{"formula": "trigonal HfPt₂O₆", "sg": "P3̄1m, trigonal", "xc": "DFT (PBEsol)", "ΔEf [eV/atom]": -1.49}
{"formula": "MnReIr10", "sg": "C2/m", "xc": "revTPSS", "remark": "doubtful: it includes the strain energy of another functional's geometry", "ΔEf [eV/atom]": -0.11}
{"formula": "cubic Zn₂FeH₆", "sg": "Fm3̄m, cubic", "xc": "DFT (r2SCAN)", "ΔEf [eV/atom]": 0.12}
{"formula": "tetragonal W₈Al₃C", "sg": "P422, tetragonal", "xc": "rev-vdW-DF2", "remark": "doubtful: it includes the strain energy of another functional's geometry", "ΔEf [eV/atom]": 0.29}
{"formula": "monoclinic Cu₂Ga₂S₃Se", "sg": "Cm, monoclinic", "xc": "MS-B86bl", "remark": "doubtful: it includes the strain energy of another functional's geometry", "ΔEf [eV/atom]": -0.29}
{"formula": "trigonal HfNb₃V₂N₆", "sg": "P3m1, trigonal", "xc": "DFT (LDA)", "ΔEf [eV/atom]": -1.51}
{"formula": "trigonal Be₂CdZnO₄", "sg": "P3m1, trigonal", "xc": "GAM", "ΔEf [eV/atom]": -1.36}
{"formula": "cubic ZrTiMn₄", "sg": "F4̄3m, cubic", "xc": "mBEEF", "remark": "doubtful", "ΔEf [eV/atom]": 0.03}
{"formula": "monoclinic Sc₆BiAs₂Se₃", "sg": "C2/m, monoclinic", "xc": "BEEF-vdW", "ΔEf [eV/atom]": -1.33}
{"formula": "tetragonal TaAuAl", "sg": "I4mm, tetragonal", "xc": "DFT (LDA)", "remark": "doubtful: it includes the strain energy of another functional's geometry", "ΔEf [eV/atom]": -0.26}
{"formula": "ThOsH6", "sg": "R-3m", "xc": "DFT (LDA)", "ΔEf [eV/atom]": -0.55}
{"formula": "monoclinic Mg₂Sb₂Se₃SI₂", "sg": "Cm, monoclinic", "xc": "DFT (LDA)", "ΔEf [eV/atom]": -0.86}
{"formula": "monoclinic Y₂Se₃", "sg": "C2/c, monoclinic", "xc": "PET-MAD-S 1.6 (machine-learned potential)", "ΔEf [eV/atom]": -2.18}
{"formula": "tetragonal AgInSnS₄", "sg": "I4̄, tetragonal", "xc": "DFT (PBEsol)", "ΔEf [eV/atom]": -0.41}
{"formula": "trigonal W₃MoAl₂C₂", "sg": "P3m1, trigonal", "xc": "WC", "ΔEf [eV/atom]": -0.07}
{"formula": "perovskite Sc₃AlN", "xc": "DFT (PBEsol)", "ΔEf [eV/atom]": -1.17}
{"formula": "rhombohedral GeSi₆C₇", "sg": "R3m, rhombohedral", "xc": "DFT (PBEsol)", "ΔEf [eV/atom]": -0.17}
{"formula": "cubic AuSnSb", "sg": "F4̄3m, cubic", "xc": "revTPSS", "ΔEf [eV/atom]": -0.05}
{"formula": "orthorhombic TiMoAl₄", "sg": "Amm2, orthorhombic", "xc": "DFT (r2SCAN)", "ΔEf [eV/atom]": -0.34}
{"formula": "monoclinic Sr₂Ag₂Se₃", "sg": "C2/m, monoclinic", "xc": "SevenNet-0 (machine-learned potential)", "ΔEf [eV/atom]": -1.19}
{"formula": "2H-CuAlO₂", "xc": "revTPSS", "remark": "doubtful: it includes the strain energy of another functional's geometry", "ΔEf [eV/atom]": -2.06}
{"formula": "δ-Ni₂Al₃", "experiment": "formation enthalpy = -67.5 kcal/mol (298 K)", "xc": "DFT (PBEsol)", "ΔEf [eV/atom]": -0.63}
{"formula": "In4AuSb2As3", "sg": "Imm2", "xc": "BEEF-vdW", "ΔEf [eV/atom]": -0.05}
{"formula": "monoclinic SrAgIn", "sg": "C2/m, monoclinic", "xc": "vdW-DF-cx", "ΔEf [eV/atom]": -0.43}
{"formula": "rhombohedral In₂PbCl₆", "sg": "R3, rhombohedral", "xc": "DFT (PBEsol)", "ΔEf [eV/atom]": -1.09}
{"formula": "orthorhombic BaCaMg₂Au₄Sn₂", "sg": "C222, orthorhombic", "xc": "SG4", "ΔEf [eV/atom]": -0.59}
{"formula": "cubic Ti₃AuN", "sg": "Pm3̄m, cubic", "xc": "r2SCAN+D3(BJ)-ATM", "ΔEf [eV/atom]": -1.17}
{"formula": "rhombohedral NiPbO₃", "sg": "R3̄, rhombohedral", "xc": "DFT (r2SCAN)", "ΔEf [eV/atom]": -1.06}
{"formula": "rhombohedral LiCdTeI", "sg": "R3m, rhombohedral", "xc": "PET-OMat-S+D3(BJ) (machine-learned potential)", "ΔEf [eV/atom]": -0.85}
{"formula": "triclinic Ba₂TlInBr₅Cl", "sg": "P1, triclinic", "xc": "DFT (PBEsol)", "ΔEf [eV/atom]": -1.73}
{"formula": "orthorhombic CsRb₄ICl₄", "sg": "Imm2, orthorhombic", "xc": "PET-OMAD-S (machine-learned potential)", "ΔEf [eV/atom]": -1.89}
{"formula": "rhombohedral CsLuTeSe", "sg": "R3m, rhombohedral", "xc": "DFT (PBEsol)", "ΔEf [eV/atom]": -1.48}